formula, space group, functional, remark, formation energy per atom [eV/atom]
Ni3Pd2CrP3, Amm2, TPSS, doubtful: it includes the strain energy of another functional's geometry, -0.5